DFT results

Co replacing Si at the coincidence-lattice interface between Si-terminated CoSi2(111) and Ta-terminated TaN(0001) in the WC structure, antisite on the Si sublattice at 2.9 Å from the interfacial plane, 0.86 nm² per antisite, 7:12 supercell matching, rotation 10.9°, in-plane strain in TaN of -2.2% and -2.2% by DFT (r2SCAN) (remark: not checked against measurements; an idealized interface, with no sites tried inside the TaN; the antisite atom relaxes over 1 Å off that site) → impurity segregation energy with respect to a substitutional lattice site in bulk CoSi2 (negative if bound) -0.34 eV
Cl on an interfacial Si site (coincidence interface, Si-terminated CoSi2(111) / Ti(0001)), replacing one Si atom 0.3 Å from the interface, one solute per 0.86 nm², 7:12 commensurate surface cells, twist angle 10.9°, in-plane strains of -2.2% and -2.2% in Ti by DFT (r2SCAN) (remark: not checked against measurements; an idealized interface, with no sites tried inside the Ti; the partner has distorted; the host has moments that may be an artifact; the interface was relaxed in a higher electronic state) → impurity segregation energy with respect to a substitutional lattice site in bulk CoSi2 (negative if bound) -1.77 eV
P substituting for Co at the Σ11 (113)[1-10] symmetric tilt grain boundary in fluorite CoSi2, substituting on the most open Co site, one solute atom per 0.94 nm² by DFT (r2SCAN) (remark: not checked against measurements; the solute relaxes over 1 Å off that site) → impurity segregation energy with respect to a substitutional lattice site in bulk CoSi2 (negative if bound) 0.38 eV
Ti substituting for Co at the coincidence interface of Si-terminated CoSi2(111) with β-Si3N4(0001), one solute atom per 0.49 nm², matched at 4:1 surface cells, rotated by 0°, Si3N4 strained by -1.2% and -1.2% by DFT-PBEsol (remark: not checked against measurements; an idealized interface, with no sites tried inside the Si3N4) → minimum segregation energy over all sites, relative to a substitutional site in bulk CoSi2 (negative if bound) -0.42 eV